{"formula": "Ruddlesden-Popper Sr3Fe2O6(101) surface", "case": "7.5 Å film", "xc": "AM05", "remark": "not the ground state", "magnetization M [μB per atom]": 0.82}
{"formula": "Heusler HoCu2In(110) surface", "case": "4.6 Å film", "xc": "r²SCAN", "magnetization M [μB per atom]": 0.97}
{"formula": "Mo4CoGaSe8", "sg": "F-43m, No. 216", "xc": "GGA-PBEsol", "magnetization M [μB per atom]": 0.14}
{"formula": "Sc6RuCo(100) surface", "sg": "I4/mmm, No. 139", "case": "8.9 Å film", "xc": "HSE", "magnetization M [μB per atom]": 0.35}
{"formula": "KFeAgF6", "sg": "C2", "case": "(100) surface, 5.9 Å film", "xc": "HSE12", "magnetization M [μB per atom]": 0.44}
{"formula": "PdNi4", "case": "(110) film, about 9 Å thick ({100} on the underlying cubic axes), with Pt for the outermost Pd", "xc": "GGA-PBEsol", "magnetization M [μB per atom]": 0.63}
{"formula": "MoWCo3Pt4", "sg": "Cm", "xc": "r²SCAN", "magnetization M [μB per atom]": 0.43}
{"formula": "TmHg", "sg": "Pm-3m, No. 221", "xc": "r²SCAN", "magnetization M [μB per atom]": 0.75}